At the rev-vdW-DF2 level, SiH3SiHSiH3 adsorbed on Si-terminated IrSi(011) (axes b < a < c) precovered with 4.4 PF3 per nm² (supercell area of 1.57 nm²) (remark: an adsorbate has partly split) shows a shortest bond from adsorbate Si to surface Ir of 2.38 Å, a shortest bond from adsorbate Si to surface Si of 2.51 Å, a shortest bond from adsorbate H to surface Si of 1.70 Å, a longest Si-H bond length within the adsorbate of 1.63 Å and a longest Si-Si bond length within the adsorbate of 2.75 Å.